Calculated properties

- gas-phase ligand exchange Ni(tmeda)Cl2 + Al(C2H5)3 → Ni(tmeda)(C2H5)Cl + Al(C2H5)2Cl, tmeda: tetramethylethylenediamine: ωB97X-D3(BJ) (remark: a ground state's spin is unsure) 298 K reaction entropy at 1 bar 3.7 J/(mol K), zero-point energy correction to the reaction enthalpy -0.2 kJ mol⁻¹
- cubic ZnS (F-43m) doped with Cl on 3.12% of the S sites (8.0×10²⁰ cm⁻³), periodic array of neutral dopants, at the undoped r2SCAN lattice, no spin-orbit coupling: HSE06 on r²SCAN geometries (remark: not checked against measurements) rms electron–impurity matrix element times supercell volume at momentum transfer 0.58 Å⁻¹, 1.17 eV from the band edge 47 eV Å³
- α-cristobalite SiO2(101) surface with 4.9 single silanol groups per nm², band of the Hf-O stretch of OH bonded to Hf (mixed with the Ti-O stretch of O bonded to C, Hf and Ti; Hf-O stretch of O bonded to Hf and Ti; 2 modes per cell) at the reacting site after the step Hf-O-H* + Ti(OMe)4 → Hf-O-Ti(OMe)3* + MeOH (earlier: HfCl4 binds at O-H and loses Cl as HCl, then H2O replaces the grafted group's Cl with OH, releasing HCl (three times)), 1.6 nm² cell: r²SCAN+rVV10 (remark: such values missed their lab check in r2SCAN+rVV10; the product may have lower forms; less sure, as it couples to atoms that were held) harmonic band position averaged over modes with intensities as weights 528 cm⁻¹, harmonic frequency with H replaced by D 515 cm⁻¹
- alpha-alumina, Pd dopant on an Al site, charge 0, spin 1/2, about C1 symmetry, nucleus: O with 3 Al at 1.82 to 1.96 Å and 1 Pd at 2.14 Å, 2.14 Å from the atom with the most spin: DD-PBE0 on HSE06 geometries ¹⁷O isotropic hyperfine coupling constant -77.9 MHz, uniaxial hyperfine constant b of the oxygen-17 nucleus (A∥ = a + 2b) -25.3 MHz, ¹⁷O quadrupole coupling constant 2.32 MHz, integrated spin magnetization in the atom's Voronoi volume 0.141 electrons